Calculated properties

Crystal; Symmetry; Case; Functional; Remark; Result
Np-Ta-Rh compound Np2TaRh9; P-3m1, trigonal; -; r²SCAN; -; "D(E) averaged from about 0.4 eV below to about 0.4 eV above EF 1.059 states/eV per atom; spin polarization near EF 30.79 %; highest spin moment of any atom 2.732 μB"
Ni5SiSe2; I4/mmm; -; r²SCAN+rVV10; -; D(E) averaged from about 0.4 eV below to about 0.4 eV above EF 0.548 states/eV per atom
barium magnesium silicide (BaMg2Si2); I4/mmm, tetragonal; Al(Mg), site fraction 1/10; GGA-PBEsol; -; D(E) averaged from about 0.4 eV below to about 0.4 eV above EF 0.348 states/eV per atom
Ca-Y-Pt-In compound CaYPt4In2; P-6m2, hexagonal; -; GGA-PBEsol; -; D(E) averaged from about 0.4 eV below to about 0.4 eV above EF 0.443 states/eV per atom
Ca-Au-In compound CaAu2In; P6_3/mmc, hexagonal; Zn(In), site fraction 1/8; GGA-PBEsol; -; D(E) averaged from about 0.4 eV below to about 0.4 eV above EF 0.392 states/eV per atom
ZnSn4; C2/c; -; HSE; -; D(E) averaged from about 0.4 eV below to about 0.4 eV above EF 0.406 states/eV per atom
rhodium sulfide (Rh3S8); R-3, rhombohedral; -; GGA-PBEsol; -; D(E) averaged from about 0.4 eV below to about 0.4 eV above EF 0.360 states/eV per atom
SnGe4Si9; R3m, rhombohedral; -; HISS; -; D(E) averaged from about 0.4 eV below to about 0.4 eV above EF 0.031 states/eV per atom
niobium titanium carbide (NbTi5C6); P2/m, monoclinic; neutral V(C) (site 2 of 4), 24 atoms per supercell; HSE; -; D(E) averaged from about 0.4 eV below to about 0.4 eV above EF 0.200 states/eV per atom
magnesium vanadium iron oxide (Mg6VFeO8); P4/mmm, tetragonal; neutral vanadium on the Mg site (site 3 of 3), 32 atoms per supercell; rMS-RPBEl; doubtful: the cells may differ in a second way, such as a distortion that only some of them made, so their differences needn't come from the stated change; "D(E) averaged from about 0.4 eV below to about 0.4 eV above EF 0.210 states/eV per atom; spin polarization near EF 25.46 %"
Pt-Ag-Ga compound PtAgGa2; Pmc2_1, orthorhombic; -; optPBE-vdW; doubtful; D(E) averaged from about 0.4 eV below to about 0.4 eV above EF 0.295 states/eV per atom
Mg-In-Y-Ga compound Mg5InY8Ga2; Cmmm, orthorhombic; two solute atoms near each other; HSE; -; D(E) averaged from about 0.4 eV below to about 0.4 eV above EF 0.613 states/eV per atom